r2SCAN+rVV10 predicts that the reaction NMe2* + H* → HNMe2 (ligand's removal by adsorbed hydrogen; following HNMe2 → NMe2* + H*) on W(110) clean surface (1.13 nm² surface cell) has a Bader charge of the reacting N atom at the transition state of -1.13 e and a Bader charge of the reacting H atom at the transition state of -0.06 e.
DFT-PBEsol predicts that the band of the bend of OH bonded to Si (mixed with the rock of CH3 bonded to Si; Si-O stretch of OH bonded to Si; 2 modes per cell) at the reacting site after the step O-H* + SiMe3(NMe2) → O-SiMe3* + HNMe2 on Q³ α-cristobalite SiO2(101) surface (4.9 SiOH nm⁻²) (cell area 1.6 nm²) (remark: not checked against measurements; the product may have lower forms) has a surface-normal component of the infrared intensity per cell of 210 km/mol.